DFT (PBE) gives rhombohedral BaSr2Zr2Nb2O12 [#160] (remark: doubtful: it includes the strain energy of another functional's geometry) an energy of mixing from Sr3Zr2Nb2O12 and Ba3Zr2Nb2O12 in the R-3m structure of -1.343 meV/atom.

DFT (r2SCAN) predicts that the (100) monoclinic Sc4YN5 surface [#12] (14.1 Å film) has a mean distance to the nearest neighbour of 2.150 Å, a distance between the film's outermost nuclei of 12.58 Å and a shortest distance between two atoms of 2.008 Å.